DFT results

crystal; symmetry; system; method; margin for making hydrogen at pH 7 by DD-RSH-CAM [eV]; margin for making oxygen at pH 7 by DD-RSH-CAM [eV]; limiting margin for splitting neutral water by DD-RSH-CAM [eV]
CsSi; C2/c; (100) surface plane, against: water; band alignment in DD-RSH-CAM (as a correction to r²SCAN+rVV10); 3.97; -2.67; -2.67